crystal  symmetry  system  method  remark  cell spin magnetic moment [μ_B]  highest spin magnetic moment among all atomic sites [μ_B]
TiS2  I41/amd  Fe substituting for Ti, 1 in 8  LDA+U  doubtful: the moment doesn't fit the electron count, so bands are partly filled on this k-mesh  4.333  3.575
wurtzite-derived zinc silicon nitride  -  substitutional Au on the Si site, 1 in 8  HLE16  -  3  0.606
monoclinic VSnPt2Se8  P2/m, monoclinic  substitutional Bi on the Sn site, 1 in 4  HSE12s  doubtful: the cells may differ in a second way, such as a distortion that only some of them made, so their differences needn't come from the stated change  6.02  1.857
tetragonal ordered Hg0.5Zn0.5O  I-42d, tetragonal  substitutional Ag on the Hg site, 1 in 8  BEEF-vdW  -  1  0.245
trigonal ordered Mg0.5Zn0.5Se  P3m1, trigonal  neutral vacant Zn site (site 2 of 3), 36-atom cell  DFT-r2SCAN  doubtful: the moment doesn't fit the electron count, so bands are partly filled on this k-mesh  1.75  0.314
orthorhombic ZrSe2 (zirconium diselenide)  Pca2_1, orthorhombic  substitutional Cl on the Se site (4-fold site), 1 in 16  DFT-r2SCAN  -  1  0.160
tetragonal U2N2Te  I4/mmm, tetragonal  substitutional O on the N site, 1 in 10  HISS  -  21  1.676
orthorhombic AsOF  Pna2_1, orthorhombic  neutral vacant F site, 24-atom cell  DFT (LDA)  -  1  0.370